Simulation summary

Task: estimate the LDA result for orthorhombic Ni3AgCuGa3 [Pmm2, No. 25].
Answer: density of states within about 0.2 eV of the Fermi energy 0.487 states/eV per atom

Task: estimate the r2SCAN result for monoclinic ordered In0.75Al0.25Sb [P2/m, No. 10] (+1.2% shear strain between [100] and [010]).
Answer: density of states within about 0.2 eV of the Fermi energy 0.601 states/eV per atom, strain-induced change in total energy 0.271 meV per atom and shear stress 0.264 GPa

Q: What does r2SCAN give for orthorhombic Ca2PtCuAl4 [Amm2, No. 38] (on the lattice of Ba2PtCuAl4)?
A: The density of states within about 0.2 eV of the Fermi energy is 0.431 states/eV per atom, the isotropic shear modulus μ (Hill approximation) is 19.67 GPa, the VRH Young's modulus is 43.14 GPa, the polycrystalline Poisson's ratio ν (Hill average) is 0.097, the longitudinal sound velocity v_l (polycrystalline) is 3.383 km s⁻¹ and the polycrystalline transverse sound velocity is 2.261 km s⁻¹.

Task: estimate the PBEsol result for orthorhombic Hf3InO [Cmcm, No. 63] (-1.5% biaxial strain in the (001) plane).
Answer: density of states within about 0.2 eV of the Fermi energy 0.446 states/eV per atom, strain-induced change in total energy 7.035 meV per atom and average in-plane normal stress (+ tensile, − compressive) -4.483 GPa

Q: What does TM give for ScAgNiGa [F-43m]?
A: The density of states within about 0.2 eV of the Fermi energy is 0.580 states/eV per atom and the mean Fermi velocity ⟨v_F⟩ is 4.365 10⁵ m/s.

Q: What does AM05 give for tetragonal TiNiCo2 [P4/mmm, No. 123] (at 5 GPa)?
A: The density of states within about 0.2 eV of the Fermi energy is 0.997 states/eV per atom, the mean Fermi velocity ⟨v_F⟩ is 2.317 10⁵ m/s, the spin polarization ratio near the Fermi energy is -40.96 % and the largest atomic spin magnetic moment is 0.835 μ_B.

Task: estimate the PBEsol result for tetragonal CaIrFeP2 [I-4m2, No. 119].
Answer: density of states within about 0.2 eV of the Fermi energy 0.386 states/eV per atom, isotropic shear modulus μ (Hill approximation) 94.60 GPa, VRH Young's modulus 230.7 GPa, elastic constant C11 301.0 GPa, elastic constant C12 116.2 GPa and elastic constant C13 73.27 GPa

Task: estimate the rMS-RPBEl result for VRuGa [P63/mmc].
Answer: density of states within about 0.2 eV of the Fermi energy 0.667 states/eV per atom

Task: estimate the HSE06 result for tetragonal YTi2Ir2 [I4/mmm, No. 139].
Answer: density of states within about 0.2 eV of the Fermi energy 0.789 states/eV per atom

Q: What does PBEsol give for AgCu3Au3 [I4mm]?
A: The density of states within about 0.2 eV of the Fermi energy is 0.283 states/eV per atom.

Task: estimate the rMS-RPBEl result for hexagonal GdCuIn [P-62m, No. 189].
Answer: density of states within about 0.2 eV of the Fermi energy 0.533 states/eV per atom, spin polarization ratio near the Fermi energy -5.84 % and largest atomic spin magnetic moment 6.922 μ_B

Q: What does r2SCAN give for MnCo4Al2Ga [Pmmm] (remark: doubtful)?
A: The density of states within about 0.2 eV of the Fermi energy is 0.334 states/eV per atom, the spin polarization ratio near the Fermi energy is 46.15 % and the largest atomic spin magnetic moment is 3.306 μ_B.

Q: What does LAK give for monoclinic Pt2Co2GeSi3 [Pm, No. 6]?
A: The density of states within about 0.2 eV of the Fermi energy is 0.180 states/eV per atom.

Q: What does EV93 give for trigonal V3Mo2Cr4 [P-3m1, No. 164] (+4.5% shear strain between [1-100] and [11-20])?
A: The density of states within about 0.2 eV of the Fermi energy is 0.575 states/eV per atom.

Task: estimate the PBEsol result for orthorhombic IrRh2Co2Cu3 [Fmmm, No. 69].
Answer: density of states within about 0.2 eV of the Fermi energy 1.533 states/eV per atom, spin polarization ratio near the Fermi energy -47.53 % and largest atomic spin magnetic moment 1.546 μ_B

Q: What does r²SCAN-L give for orthorhombic TiNi3 [Pmmn, No. 59]?
A: The density of states within about 0.2 eV of the Fermi energy is 0.516 states/eV per atom.

Task: estimate the PBEsol result for trigonal SnGe2STe2 [P-3m1, No. 164].
Answer: density of states within about 0.2 eV of the Fermi energy 0.032 states/eV per atom

Task: estimate the mBEEF result for cubic NiRu [Pm-3m, No. 221].
Answer: density of states within about 0.2 eV of the Fermi energy 1.000 states/eV per atom and mean Fermi velocity ⟨v_F⟩ 5.102 10⁵ m/s

Q: What does r²SCAN+rVV10 give for simple cubic bismuth?
A: The density of states within about 0.2 eV of the Fermi energy is 0.511 states/eV per atom and the mean Fermi velocity ⟨v_F⟩ is 18.07 10⁵ m/s.

Task: estimate the PBEsol result for SrCu2GeSb2 [P-3m1] (+2% biaxial strain in the (0001) plane).
Answer: density of states within about 0.2 eV of the Fermi energy 0.168 states/eV per atom, strain-induced change in total energy 6.681 meV per atom and average in-plane normal stress (+ tensile, − compressive) 2.400 GPa

Task: estimate the r2SCAN result for monoclinic ordered SrMg0.5Cd1.5 [Cm, No. 8].
Answer: density of states within about 0.2 eV of the Fermi energy 0.629 states/eV per atom, isotropic shear modulus μ (Hill approximation) 15.16 GPa, VRH Young's modulus 39.41 GPa, polycrystalline Poisson's ratio ν (Hill average) 0.299, longitudinal sound velocity v_l (polycrystalline) 3.250 km s⁻¹ and polycrystalline transverse sound velocity 1.739 km s⁻¹

Task: estimate the rev-vdW-DF2 result for InNbS3 [P21/m] (on the lattice of AuNbS3).
Answer: density of states within about 0.2 eV of the Fermi energy 0.311 states/eV per atom

Q: What does r2SCAN give for RhPd8 [I4/mmm] (+2.25% biaxial strain in the (001) plane)?
A: The density of states within about 0.2 eV of the Fermi energy is 2.081 states/eV per atom, the strain-induced change in total energy is 5.801 meV per atom and the average in-plane normal stress (+ tensile, − compressive) is 2.686 GPa.

Q: What does PBEsol give for tetragonal SrMoPO2 [P4/mmm, No. 123] (at 4 GPa)?
A: The density of states within about 0.2 eV of the Fermi energy is 0.308 states/eV per atom.